Computed values

Within SevenNet-0 (machine-learned potential), Eu2GeN2O2 in P-3m1 is found to have a bulk modulus B of 85 GPa.

Within MACE-MPA-0 (machine-learned potential), K2HfRuO6 in Fm-3m is found to have a bulk modulus B of 151 GPa.

WMoRuCo₅ in No. 1 was studied in PET-OMat-S (machine-learned potential), where its bulk modulus B equals 245 GPa.

MgLa₂Co₂ in No. 65 was studied in SevenNet-l3i5 (machine-learned potential), where its bulk modulus B equals 44 GPa.

Within PBEsol, Cs₂SnCl₄I₂ in No. 139 is found to have a bulk modulus B of 11 GPa.

La₃Ag₃Si₂Ge in No. 189 was studied in PBEsol, where its bulk modulus B equals 80 GPa.

Within rev-vdW-DF2, Ti₃S₅Te in No. 157 is found to have a bulk modulus B of 34 GPa.

Within rVV10, Ba₃BiAs₄ in No. 71 is found to have a bulk modulus B of 39 GPa.

Within PBEsol, Li₃Zn in No. 225 is found to have a bulk modulus B of 25 GPa.

1T-WS₂ was studied in r2SCAN+rVV10, where its bulk modulus B equals 52 GPa. As measured, WS2 (P63/mmc) has a bulk modulus of 61 GPa.

Sc₂In₃YN₆ in No. 156 was studied in PBEsol, where its bulk modulus B equals 187 GPa.

Within MACE-MPA-0 (machine-learned potential), PbGe2Si3N8 in Pm is found to have a bulk modulus B of 135 GPa.

Within SevenNet-0 (machine-learned potential), Ni₅Li₂Sn in No. 139 (remark: doubtful: it relaxed to a cell whose proportions differ from the given one's by over 8%) is found to have a bulk modulus B of 138 GPa.

PbAs2S4 in R-3m was studied in LDA, where its bulk modulus B equals 56 GPa.

Within PET-MAD-S 1.6 (machine-learned potential), CsNaCd2Sb2 in P-3m1 is found to have a bulk modulus B of 24 GPa.

Within HSE06, LuZnGe in P63/mmc (remark: doubtful: it relaxed to a cell whose proportions differ from the given one's by over 8%) is found to have a bulk modulus B of 83 GPa.

La₂S₂HF in No. 187 (constrained to the La₂Se₂HF lattice) was studied in r2SCAN, where its bulk modulus B equals 63 GPa.

ZrVSb in No. 139 was studied in r2SCAN, where its bulk modulus B equals 133 GPa.

Within PBEsol, VCrP in No. 162 is found to have a bulk modulus B of 123 GPa.

CoMn2TaO6 in P1 was studied in PBEsol, where its bulk modulus B equals 146 GPa.

IrCo4Ni3 in P3m1 was studied in PET-OMat-S (machine-learned potential), where its bulk modulus B equals 212 GPa.

Within PBEsol, MgHgPb₂P₄ in No. 82 is found to have a bulk modulus B of 56 GPa.

Within MACE-MPA-0 (machine-learned potential), Hf₂Ti₂C₃ in No. 12 is found to have a bulk modulus B of 200 GPa.

Within PET-OMat-S (machine-learned potential), Cr₃W₆Ta₂ in No. 12 is found to have a bulk modulus B of 252 GPa.

Sr2CoH5 in I4mm was studied in PBEsol, where its bulk modulus B equals 46 GPa.

Within PET-OMat-S (machine-learned potential), La₅P₄Sb in No. 12 is found to have a bulk modulus B of 65 GPa.

Within GFN1-xTB (tight binding), TaW₇ in No. 71 is found to have a bulk modulus B of 316 GPa.

Within r2SCAN, Nb₃Mo₃PbGe in No. 146 is found to have a bulk modulus B of 204 GPa.

HfZrTi₂As₂ in No. 65 was studied in MACE-MPA-0 (machine-learned potential), where its bulk modulus B equals 162 GPa.

VTe2 in P-3m1 was studied in LDA (remark: doubtful: the cell is unstable against strain in DFT), where its bulk modulus B equals 39 GPa.

Zr₆SnBi₂ in No. 189 was studied in PET-OMat-S (machine-learned potential), where its bulk modulus B equals 99 GPa.

Within PET-OMAD-S (machine-learned potential), Hf₂ScN in No. 160 is found to have a bulk modulus B of 114 GPa.